When TaFePt6 in #123 is calculated with r2SCAN meta-GGA, the mass density is 19.27 g cm⁻³, the decomposition energy (negative if stable) is -17 meV atom⁻¹, the cohesive energy (E_coh) is 6.39 eV/atom and the DOS at E_F is 0.52 per eV per atom.
We ran r2SCAN meta-GGA on CuAl5Se8 in #216 and found that its mass density is 4.70 g cm⁻³, its decomposition energy (negative if stable) is 30 meV atom⁻¹ and its cohesive energy (E_coh) is 3.91 eV/atom.
We ran r2SCAN meta-GGA on Ce3Sn in Pm-3m and found that its mass density is 7.73 g cm⁻³, its decomposition energy (negative if stable) is -22 meV atom⁻¹, its cohesive energy (E_coh) is 4.32 eV/atom and its DOS at E_F is 1.44 per eV per atom.
When ZnSb2O4 in P42/mbc is calculated with r²SCAN+rVV10, the mass density is 5.81 g cm⁻³, the decomposition energy (negative if stable) is -10 meV atom⁻¹ and the cohesive energy (E_coh) is 4.16 eV/atom.